DFT results

* thortveitite-type Mg<sub>2</sub>As<sub>2</sub>O<sub>7</sub> in #12: HSE06@PBE computed direct band gap 5.409 eV
* HfZrO4 in Cmmm: DFT-PBE computed direct band gap 3.588 eV
* Al<sub>2</sub>YLaO<sub>6</sub> in #44: DFT-HSE06 computed direct band gap 5.721 eV
* Ge2SnSiO8 in Immm: DFT-PBEsol computed direct band gap 1.930 eV
* MgPbSSe in #25, constrained to the PbCdSSe lattice: GLLB-SC computed direct band gap 2.860 eV
* ZrSi<sub>2</sub>O<sub>6</sub> in #21: DFT-PBE computed direct band gap 5.337 eV
* Ca2AlTaO6 in I4/m, -1% uniaxial strain along [100]: DFT (LDA) computed direct band gap 4.052 eV
* PbCl2, sheet, +0.5% uniaxial strain along a shortest lattice vector: GLLB-SC computed direct band gap 5.977 eV